- Ag2B2SSe3 [P1]: HSE06 calculated bandgap 2.62 eV
- 9R-barium ruthenate [R-3m], sodium-for-barium substitution (NaBa) (site 2 of 2), 1 in 6: PET-OMat-S (machine-learned potential) substitutional energy 2.94 eV
- NbTe4Zr [P-3m1], neutral zirconium vacancy (VZr), 24-atom cell: optB88-vdW average DOS within approximately ±0.4 eV of the Fermi level 0.678 states/eV per atom
- YInSnBr6 [P312]: r2SCAN single-crystal elastic constant C13 10.64 GPa, single-crystal elastic constant C33 13.73 GPa, single-crystal elastic constant C44 5.52 GPa, Poisson's ratio (Voigt–Reuss–Hill average) 0.374, speed of sound (longitudinal, polycrystalline) 2.272 km/s, polycrystalline shear wave velocity 1.020 km/s
- O4SbV [I4_1md], neutral vanadium-on-antimony antisite defect, 24-atom cell: r²SCAN-L net spin magnetic moment per cell 8 μ_B, largest on-site spin moment 1.713 μ_B
- Ba4TeSeH4 [Cmmm]: HSE06 crystallographic density D_x 4.928 g/cm^3, average nearest-neighbor distance ⟨d_NN⟩ 2.838 Å, a-axis lattice constant 6.067 Å, unit cell dimension b 13.91 Å, unit-cell parameter c 6.070 Å, average distance d_avg from Te to the 20 nearest atoms 3.929 Å
- CaCl2O2Pb2, indium-for-lead substitution (InPb) in a sheet, 1 in 10: r2SCAN (remark: doubtful) E_vac − E_VBM 5.43 eV
- AuBa2Sb [Fm-3m], (110) surface, 5.7 Å film: r2SCAN E_vac − E_VBM 2.97 eV
- CoCu2Ni2 [P-3m1], (10-10) surface, 8.6 Å film: EAM (force field) specific surface energy 1.98 J/m^2
- CdHg3Se5Zn [Imm2], (010) surface, 8.5 Å film: LDA E_vac − E_VBM 5.48 eV
- AsGa2In3Sb4 [Cm], (010) surface, 6.7 Å film: HSE06 (remark: doubtful: it includes the strain energy of another functional's geometry) specific surface energy 0.49 J/m^2
- MgS2Sn [Pmmm], neutral sulfur vacancy (VS) (next to 6 Mg), 24-atom cell, from the pure elements: LAK (remark: doubtful: it includes the strain energy of another functional's geometry) E_f 3.81 eV